First-principles data

When the reaction Ru(C6H6)(tmm)* + O* → Ru(CH2C(CH)CH2)(C6H6)* + OH* on Ru(0001) precovered with 10.1 O per nm² (1.59 nm² cell, tmm: trimethylenemethane) is calculated with rev-vdW-DF2, the length of the breaking C-H bond in the transition state is 1.62 angstrom, the length of the forming H-O bond in the transition state is 1.25 angstrom, the magnitude of the TS imaginary frequency with the slab atoms held fixed is 1267 cm-1, the q_Bader(ads) at the TS is -0.27 e and the E_ZPE(TS) − E_ZPE(IS) is -0.15 eV.